{"compound": "a-InGaO (In:Ga = 1:5)", "system": "O atom (bonded to 1 In and 2 Ga at 1.84 to 2.33 Å), non-defective cell, melt-quench realization 3", "method": "LAK on r2SCAN geometries", "remark": "such values missed their lab check; a learned potential made the glass", "quadrupole coupling C_Q of ¹⁷O [MHz]": 5.19}
{"compound": "InGaZnO4 (amorphous, quench rate = 3 K/ps)", "system": "Ga atom (bonded to 4 O; to 5 O without the defect; 2.27 Å from the defect) at an O vacancy with one H 3.4 Å away (charge -1; as H on metal; the missing O was bonded to 2 Ga and 2 Zn; the metals nearest to the vacant site are Zn at 1.3 Å, Zn at 1.6 Å, Ga at 2.3 Å, In at 2.8 Å and Ga at 3.2 Å)", "method": "r2SCAN meta-GGA", "remark": "such values missed their lab check; a learned potential made the glass; it may ionize in a larger cell; metals trap two of the electrons, and in HSE06 such forms are almost never as stable as charge +1", "quadrupole coupling C_Q of ⁷¹Ga [MHz]": 19.7, "field-gradient asymmetry η": 0.36}
{"compound": "amorphous In-Zn oxide (In:Zn = 5:1)", "system": "O atom (bonded to 3 In; 3.44 Å from the defect) at an O vacancy (charge 0; the missing O was bonded to 3 In; nearest metals In at 2.3 Å, In at 2.3 Å, In at 2.4 Å, In at 2.8 Å and In at 3.2 Å)", "method": "HSE06 on r2SCAN geometries", "remark": "such values missed their lab check; a learned potential made the glass", "quadrupole coupling C_Q of ¹⁷O [MHz]": 5.00}
{"compound": "surface reaction SiBr3N(CH3)2* → N(CH3)2* + SiBr3* on tetragonal MoSi2(110) (Mo/Si termination)", "method": "optB88-vdW//rev-vdW-DF2", "remark": "not checked against measurements; an adsorbate has partly split", "reaction energy (each species adsorbed separately) [eV]": -0.11}
{"compound": "hydroxylated α-Al2O3(0001), with 15.3 bridging OH per nm²", "system": "band of the bend of OH bonded to two Al and Ru (mixed with the bend of OH bonded to two Al; the highest in wavenumber of 3 such; one mode per cell) at the reacting site after the step O-H* + RuCp2 → O-Ru(C5H5)* + CpH, 1.4 nm² cell", "method": "DFT (PBEsol)", "remark": "not checked against measurements; the product may have lower forms", "infrared intensity (per cell, field normal to the surface) [km/mol]": 16}
{"compound": "Ta4N5", "space_group": "I4/m, no. 87", "system": "Ga_N, lowest-energy inequivalent site, rich limits bounded by the elemental phases or spontaneous vacancy formation, competing compounds not considered", "method": "r2SCAN meta-GGA", "remark": "not checked against measurements", "solution energy (Ta-rich, Ga from bulk Ga) [eV]": 2.57, "solution energy (N-rich, Ga from bulk Ga) [eV]": 4.13}
{"compound": "hydroxylated rutile SnO2(110) with surface densities of 4.7 terminal and 4.7 bridging OH per nm²", "system": "O atom (in C2H3O2; bonded to C; accepting an H bond from O) of the adsorbed product of the step OH* + AcOH → OAc* + H2O, at a coverage of 0.78/nm²", "method": "r2SCAN on r2SCAN+rVV10 geometries", "remark": "the product may have lower forms", "Bader charge of O (ground state) [e]": -1.22, "Bader charge of O (with the core hole, counting its charge) [e]": -0.69, "adsorbate's gain of Bader electrons with the core hole (which overstates the charge transfer)": 0.19}
{"compound": "a-InZnO (In:Zn = 2:1)", "system": "In atom (bonded to 5 O; to 6 O without the defect; 2.51 Å from the defect) at an O vacancy holding one H (charge +1; as H on metal; the missing O was bonded to 4 In and 1 Zn; nearest metals Zn at 2.1 Å, In at 2.3 Å, In at 2.3 Å, In at 2.5 Å and In at 2.7 Å)", "method": "HSE06 on r2SCAN geometries", "remark": "such values missed their lab check, which had only other elements; a learned potential made the glass", "quadrupole coupling C_Q of ¹¹⁵In [MHz]": -301}
{"compound": "monoclinic ZrO2", "system": "Pd_Zr, total spin moment of 1 μB in the -1 charge state and 0 μB in the -2 charge state, with a metastable structure in the -1 charge state", "method": "DD-r2SCAN", "remark": "such values missed their lab check", "emission width at 0 K (electron capture at charge -1) [eV]": 0.54}
{"compound": "GeAsSe", "space_group": "Pnna, no. 52", "system": "Au_i", "method": "r2SCAN+rVV10", "remark": "this charge state isn't settled", "Bader charge of the Au atom (defect charge -2) [e]": -0.01}
{"compound": "amorphous La2Si2O7", "system": "one Ar atom, at one cell's lowest site, centred 2.51 Å from the nearest atom of the undisturbed glass, closest contact Ar to O 2.65 Å", "method": "r2SCAN+rVV10", "remark": "not checked against measurements; a learned potential made the glass", "solution energy (from the free gas, negative if bound) [eV]": 0.64, "zero-point correction to the solution energy [eV]": 0.03}
{"compound": "In-Ga-Zn oxide (amorphous, 5:1:6 metal atomic ratio)", "system": "H atom (neighbours In at 1.73 Å (which has 3 O), In at 2.20 Å (4 O); nearest O at 2.39 and 2.71 Å) at an O vacancy holding one H (charge +1; as H on metal; the missing O was bonded to 2 In and 2 Zn; nearest metals Zn at 2.0 Å, In at 2.1 Å, In at 2.1 Å, Ga at 3.7 Å and Ga at 3.7 Å)", "method": "HSE06 on r2SCAN geometries", "remark": "such values missed their lab check, which had only other elements; a learned potential made the glass; includes a lasting rearrangement of the glass", "quadrupole coupling C_Q of ²H [MHz]": 0.067, "field-gradient asymmetry η": 0.32}
{"compound": "wet-etch acid hydrolysis of the Si-C bond of Si(OH)3-C2H5 by H3O⁺ in water (cluster model of a low-κ film as made or after plasma)", "system": "1 M etchant, +3 explicit H2O, dissociative route", "method": "r2SCAN-D4/SMD//B3LYP-D4", "remark": "this method missed its lab check; probably too high, as the hydronium must stay beside the bond", "Gibbs energy barrier at 25 °C (largest rise from the reactants or any minimum reached first) [kJ/mol]": 152.9, "log10 of the Eyring rate per bond in s⁻¹ (25 °C, 1 mol/L of etchant)": -14.0}
{"compound": "Hf", "space_group": "P63/mmc", "system": "in tension along [10-10], other stresses relaxed", "method": "r2SCAN meta-GGA", "remark": "not checked against measurements; in r2SCAN an instability sets in before the peak", "engineering tensile strain at the peak stress [%]": 22.5}
{"compound": "WN", "space_group": "Pm-3m, no. 221", "system": "Cl_i, most stable configuration, Cl on the site of a displaced N atom, 4 W and 8 N neighboring Cl, host N left off lattice positions, relative to Cl2 gas", "method": "RPBE on rescaled r2SCAN geometries", "remark": "not checked against measurements; the lowest interstitial has a host atom off its site, which may take a high barrier to reach; in the undisturbed crystal it would dissolve less, bind to vacancies much more strongly and perhaps move faster", "solution energy (without zero-point energy) [eV]": 3.61, "solution energy (with zero-point energy from r2SCAN) [eV]": 3.66}
{"compound": "a-InZnO (In:Zn = 1:5)", "system": "O atom (bonded to 4 Zn; 3.39 Å from the defect) at an O vacancy (charge 0; the missing O was bonded to 1 In and 3 Zn; nearest metals Zn at 1.7 Å, In at 1.8 Å, Zn at 2.1 Å, Zn at 2.2 Å and Zn at 3.2 Å)", "method": "r2SCAN meta-GGA", "remark": "such values missed their lab check; a learned potential made the glass; includes a lasting rearrangement of the glass", "quadrupole coupling C_Q of ¹⁷O [MHz]": 0.98, "field-gradient asymmetry η": 0.21}